Simulation summary

When double perovskite OsLa2NaO6 (T/K = 300) is calculated with r²SCAN, the 50% thermal conductivity accumulation frequency at 100 nm grain size is 56 1/cm and the 90% thermal conductivity accumulation frequency at 100 nm grain size is 145 1/cm.